Simulation summary

Task: estimate the PET-MAD-S 1.6 (machine-learned potential) result for cubic F3KPt (Pm-3m).
Answer: polycrystalline shear modulus in the Voigt-Reuss-Hill approximation 12.43 GPa, modulus of elasticity (Hill average) 35.58 GPa, single-crystal elastic constant C11 130.3 GPa, single-crystal elastic constant C12 64.06 GPa, single-crystal elastic constant C44 5.53 GPa and isotropic Poisson ratio (VRH) 0.431

Q: What does MACE-MPA-0 (machine-learned potential) give for trigonal Al2Hf6O (P-3m1)?
A: The polycrystalline shear modulus in the Voigt-Reuss-Hill approximation is 63.94 GPa, the modulus of elasticity (Hill average) is 165.5 GPa, the single-crystal elastic constant C11 is 214.7 GPa, the single-crystal elastic constant C12 is 107.9 GPa, the single-crystal elastic constant C13 is 81.43 GPa and the single-crystal elastic constant C33 is 237.3 GPa.

Q: What does Stillinger-Weber (force field) give for Cd3HgZn4Se8 (R3m)?
A: The polycrystalline shear modulus in the Voigt-Reuss-Hill approximation is 27.98 GPa, the modulus of elasticity (Hill average) is 72.64 GPa, the single-crystal elastic constant C11 is 109.5 GPa, the single-crystal elastic constant C12 is 43.87 GPa, the single-crystal elastic constant C13 is 35.60 GPa and the single-crystal elastic constant C33 is 93.48 GPa.

Q: What does DFT (PBEsol) give for YbZn2P2 (P-3m1) (remark: doubtful)?
A: The polycrystalline shear modulus in the Voigt-Reuss-Hill approximation is 47.27 GPa, the single-crystal elastic constant C11 is 155.5 GPa, the isotropic Poisson ratio (VRH) is 0.254, the speed of sound (longitudinal, polycrystalline) is 4.584 km/s, the speed of sound (shear waves, polycrystal) is 2.634 km/s and the elastic Debye temperature θ_D is 333.4 K.

Q: What does MACE-MPA-0 (machine-learned potential) give for monoclinic AsBi2PSc4 (P2/m)?
A: The polycrystalline shear modulus in the Voigt-Reuss-Hill approximation is 37.74 GPa, the modulus of elasticity (Hill average) is 97.24 GPa, the isotropic Poisson ratio (VRH) is 0.288, the speed of sound (longitudinal, polycrystalline) is 4.476 km/s, the speed of sound (shear waves, polycrystal) is 2.442 km/s and the elastic Debye temperature θ_D is 284.8 K.

Task: estimate the SevenNet-l3i5+D3(BJ) (machine-learned potential) result for monoclinic AuH2RbS2 (Pm) (remark: doubtful: it relaxed to a cell whose proportions differ from the given one's by over 8%).
Answer: polycrystalline shear modulus in the Voigt-Reuss-Hill approximation 6.53 GPa, modulus of elasticity (Hill average) 17.17 GPa, isotropic Poisson ratio (VRH) 0.314, speed of sound (longitudinal, polycrystalline) 2.270 km/s, speed of sound (shear waves, polycrystal) 1.181 km/s and elastic Debye temperature θ_D 143.5 K

Q: What does MACE-MPA-0 (machine-learned potential) give for monoclinic ordered MnP0.25As0.75 (Pm)?
A: The polycrystalline shear modulus in the Voigt-Reuss-Hill approximation is 86.63 GPa, the modulus of elasticity (Hill average) is 199.6 GPa, the isotropic Poisson ratio (VRH) is 0.152, the speed of sound (longitudinal, polycrystalline) is 5.412 km/s, the speed of sound (shear waves, polycrystal) is 3.466 km/s and the elastic Debye temperature θ_D is 473.9 K.

Task: estimate the MACE-MPA-0 (machine-learned potential) result for tetragonal CrN5Ti4 (I4/mmm).
Answer: polycrystalline shear modulus in the Voigt-Reuss-Hill approximation 138.9 GPa, modulus of elasticity (Hill average) 349.8 GPa, single-crystal elastic constant C11 438.0 GPa, single-crystal elastic constant C12 196.0 GPa, single-crystal elastic constant C13 109.6 GPa and single-crystal elastic constant C33 469.5 GPa

Q: What does PET-OMAD-S (machine-learned potential) give for tetragonal Ag5Al2Ca2 (P4/mmm)?
A: The polycrystalline shear modulus in the Voigt-Reuss-Hill approximation is 13.04 GPa, the modulus of elasticity (Hill average) is 36.66 GPa, the single-crystal elastic constant C11 is 87.37 GPa, the single-crystal elastic constant C12 is 41.22 GPa, the single-crystal elastic constant C13 is 64.08 GPa and the single-crystal elastic constant C33 is 78.89 GPa.

Task: estimate the DFT (PBEsol) result for tetragonal AgFPbTe (P4/nmm).
Answer: polycrystalline shear modulus in the Voigt-Reuss-Hill approximation 21.93 GPa, modulus of elasticity (Hill average) 58.60 GPa, single-crystal elastic constant C11 96.06 GPa, single-crystal elastic constant C12 46.47 GPa and single-crystal elastic constant C13 49.11 GPa

Task: estimate the MACE-MPA-0+D3(BJ) (machine-learned potential) result for monoclinic IrO4Rb4 (C2/m).
Answer: polycrystalline shear modulus in the Voigt-Reuss-Hill approximation 15.71 GPa, modulus of elasticity (Hill average) 40.47 GPa, isotropic Poisson ratio (VRH) 0.288, speed of sound (longitudinal, polycrystalline) 3.201 km/s, speed of sound (shear waves, polycrystal) 1.747 km/s and elastic Debye temperature θ_D 208.8 K

Q: What does SevenNet-l3i5 (machine-learned potential) give for monoclinic K2RbS6Yb3 (C2/m)?
A: The polycrystalline shear modulus in the Voigt-Reuss-Hill approximation is 10.79 GPa, the modulus of elasticity (Hill average) is 29.09 GPa, the isotropic Poisson ratio (VRH) is 0.348, the speed of sound (longitudinal, polycrystalline) is 3.268 km/s, the speed of sound (shear waves, polycrystal) is 1.576 km/s and the elastic Debye temperature θ_D is 173.9 K.

Q: What does MACE-MPA-0 (machine-learned potential) give for trigonal MoNbO6Ti (P-31c) (remark: not the ground state)?
A: The polycrystalline shear modulus in the Voigt-Reuss-Hill approximation is 72.13 GPa, the modulus of elasticity (Hill average) is 189.9 GPa, the single-crystal elastic constant C11 is 304.0 GPa, the single-crystal elastic constant C12 is 153.4 GPa, the single-crystal elastic constant C13 is 130.4 GPa and the single-crystal elastic constant C33 is 182.3 GPa.

Q: What does PET-OMat-S (machine-learned potential) give for monoclinic La2Pd4Pt2Si (C2/m)?
A: The polycrystalline shear modulus in the Voigt-Reuss-Hill approximation is 38.09 GPa, the modulus of elasticity (Hill average) is 103.6 GPa, the isotropic Poisson ratio (VRH) is 0.360, the speed of sound (longitudinal, polycrystalline) is 3.998 km/s, the speed of sound (shear waves, polycrystal) is 1.872 km/s and the elastic Debye temperature θ_D is 235.0 K.

Q: What does DFT (PBEsol) give for BaYSe2H (P4/mmm) (on the lattice of BaYSe2F)?
A: The polycrystalline shear modulus in the Voigt-Reuss-Hill approximation is 28.61 GPa, the modulus of elasticity (Hill average) is 71.23 GPa, the single-crystal elastic constant C11 is 122.9 GPa, the single-crystal elastic constant C12 is 26.79 GPa and the single-crystal elastic constant C13 is 11.73 GPa.

Task: estimate the PET-OMat-S (machine-learned potential) result for tetragonal CoNi2Zn (P4/mmm).
Answer: polycrystalline shear modulus in the Voigt-Reuss-Hill approximation 76.91 GPa, modulus of elasticity (Hill average) 201.0 GPa, single-crystal elastic constant C11 290.1 GPa, single-crystal elastic constant C12 80.38 GPa, single-crystal elastic constant C13 148.7 GPa and single-crystal elastic constant C33 225.1 GPa

Q: What does PET-OMat-S (machine-learned potential) give for Gd3Ag3Si2Ge (P-62m)?
A: The polycrystalline shear modulus in the Voigt-Reuss-Hill approximation is 41.68 GPa, the modulus of elasticity (Hill average) is 106.0 GPa, the single-crystal elastic constant C11 is 119.1 GPa, the single-crystal elastic constant C12 is 40.43 GPa, the single-crystal elastic constant C13 is 64.64 GPa and the single-crystal elastic constant C33 is 122.0 GPa.

Task: estimate the EAM (force field) result for trigonal Co8MoTa2W (P3m1).
Answer: polycrystalline shear modulus in the Voigt-Reuss-Hill approximation 65.43 GPa, modulus of elasticity (Hill average) 176.3 GPa, single-crystal elastic constant C11 295.2 GPa, single-crystal elastic constant C12 146.5 GPa, single-crystal elastic constant C13 137.5 GPa and single-crystal elastic constant C33 299.1 GPa

Q: What does MACE-MPA-0 (machine-learned potential) give for trigonal Hg3Se5TeZn3 (P3m1)?
A: The polycrystalline shear modulus in the Voigt-Reuss-Hill approximation is 15.71 GPa, the modulus of elasticity (Hill average) is 42.12 GPa, the single-crystal elastic constant C11 is 66.44 GPa, the single-crystal elastic constant C12 is 31.25 GPa, the single-crystal elastic constant C13 is 29.03 GPa and the single-crystal elastic constant C33 is 86.77 GPa.

Task: estimate the r2SCAN meta-GGA result for rhombohedral CuF6Rb (R-3).
Answer: polycrystalline shear modulus in the Voigt-Reuss-Hill approximation 7.15 GPa, modulus of elasticity (Hill average) 19.11 GPa, single-crystal elastic constant C11 34.94 GPa, single-crystal elastic constant C12 13.53 GPa, single-crystal elastic constant C13 8.03 GPa and single-crystal elastic constant C33 46.43 GPa

Task: estimate the PET-OMat-S (machine-learned potential) result for orthorhombic Fe3NiPd2 (Imma).
Answer: polycrystalline shear modulus in the Voigt-Reuss-Hill approximation 75.58 GPa, modulus of elasticity (Hill average) 194.4 GPa, isotropic Poisson ratio (VRH) 0.286, speed of sound (longitudinal, polycrystalline) 5.186 km/s, speed of sound (shear waves, polycrystal) 2.838 km/s and elastic Debye temperature θ_D 401.2 K

Q: What does SevenNet-0 (machine-learned potential) give for tetragonal PbSe4Zn2 (I-42m) (keeping the Zn2SnSe4 lattice)?
A: The polycrystalline shear modulus in the Voigt-Reuss-Hill approximation is 9.26 GPa, the modulus of elasticity (Hill average) is 25.44 GPa, the single-crystal elastic constant C11 is 43.37 GPa, the single-crystal elastic constant C12 is 29.41 GPa, the single-crystal elastic constant C13 is 29.75 GPa and the single-crystal elastic constant C33 is 37.52 GPa.

Q: What does SevenNet-0 (machine-learned potential) give for tetragonal Al2CuPSe2 (I-4m2)?
A: The polycrystalline shear modulus in the Voigt-Reuss-Hill approximation is 24.12 GPa, the modulus of elasticity (Hill average) is 64.86 GPa, the single-crystal elastic constant C11 is 104.8 GPa, the single-crystal elastic constant C12 is 38.56 GPa, the single-crystal elastic constant C13 is 59.83 GPa and the single-crystal elastic constant C33 is 103.8 GPa.

Q: What does PET-MAD-S 1.6 (machine-learned potential) give for monoclinic Bi2FNaS3 (P2_1/m)?
A: The polycrystalline shear modulus in the Voigt-Reuss-Hill approximation is 18.50 GPa, the modulus of elasticity (Hill average) is 47.48 GPa, the isotropic Poisson ratio (VRH) is 0.283, the speed of sound (longitudinal, polycrystalline) is 3.278 km/s, the speed of sound (shear waves, polycrystal) is 1.802 km/s and the elastic Debye temperature θ_D is 209.8 K.

Q: What does PET-OMAD-S (machine-learned potential) give for monoclinic CdPbSSe (P2/m)?
A: The polycrystalline shear modulus in the Voigt-Reuss-Hill approximation is 28.19 GPa, the modulus of elasticity (Hill average) is 73.29 GPa, the isotropic Poisson ratio (VRH) is 0.300, the speed of sound (longitudinal, polycrystalline) is 3.649 km/s, the speed of sound (shear waves, polycrystal) is 1.950 km/s and the elastic Debye temperature θ_D is 224.4 K.

Task: estimate the MACE-MPA-0+D3(BJ) (machine-learned potential) result for rhombohedral CdHg2Te5Zn2 (R3m).
Answer: polycrystalline shear modulus in the Voigt-Reuss-Hill approximation 14.27 GPa, modulus of elasticity (Hill average) 38.61 GPa, single-crystal elastic constant C11 63.55 GPa, single-crystal elastic constant C12 37.45 GPa, single-crystal elastic constant C13 28.27 GPa and single-crystal elastic constant C33 80.27 GPa

Task: estimate the SevenNet-0 (machine-learned potential) result for ScPt2Ga7 (I4/mmm).
Answer: polycrystalline shear modulus in the Voigt-Reuss-Hill approximation 14.09 GPa, modulus of elasticity (Hill average) 40.12 GPa, single-crystal elastic constant C11 122.3 GPa, single-crystal elastic constant C12 55.89 GPa, single-crystal elastic constant C13 82.00 GPa and single-crystal elastic constant C33 106.1 GPa

Task: estimate the PET-OMAD-S (machine-learned potential) result for orthorhombic Ba2S5Y2 (Ima2).
Answer: polycrystalline shear modulus in the Voigt-Reuss-Hill approximation 17.81 GPa, modulus of elasticity (Hill average) 47.40 GPa, isotropic Poisson ratio (VRH) 0.331, speed of sound (longitudinal, polycrystalline) 4.287 km/s, speed of sound (shear waves, polycrystal) 2.156 km/s and elastic Debye temperature θ_D 232.9 K

Task: estimate the PET-OMat-S (machine-learned potential) result for Tm2PdPtAs2 (P-4m2).
Answer: polycrystalline shear modulus in the Voigt-Reuss-Hill approximation 39.13 GPa, modulus of elasticity (Hill average) 104.4 GPa, single-crystal elastic constant C11 163.6 GPa, single-crystal elastic constant C12 63.97 GPa, single-crystal elastic constant C13 86.52 GPa and single-crystal elastic constant C33 141.8 GPa

Q: What does MACE-MPA-0 (machine-learned potential) give for rhombohedral BaCuZn2 (R-3m)?
A: The polycrystalline shear modulus in the Voigt-Reuss-Hill approximation is 19.06 GPa, the modulus of elasticity (Hill average) is 49.44 GPa, the energy relative to the Cmcm phase is 10.40 meV per atom, the isotropic Poisson ratio (VRH) is 0.297, the speed of sound (longitudinal, polycrystalline) is 3.437 km/s and the speed of sound (shear waves, polycrystal) is 1.847 km/s.

Task: estimate the PET-MAD-S 1.6 (machine-learned potential) result for HfTa2SiC4 (P3m1).
Answer: polycrystalline shear modulus in the Voigt-Reuss-Hill approximation 86.79 GPa, modulus of elasticity (Hill average) 226.5 GPa, single-crystal elastic constant C11 316.5 GPa, single-crystal elastic constant C12 117.7 GPa, single-crystal elastic constant C13 149.2 GPa and single-crystal elastic constant C33 279.0 GPa

Task: estimate the r2SCAN+D3(BJ) result for trigonal BiSb5Te9 (P3m1) (keeping the InSb5Te9 lattice).
Answer: polycrystalline shear modulus in the Voigt-Reuss-Hill approximation 22.57 GPa, modulus of elasticity (Hill average) 55.92 GPa, single-crystal elastic constant C11 81.15 GPa, single-crystal elastic constant C12 20.75 GPa and single-crystal elastic constant C13 22.87 GPa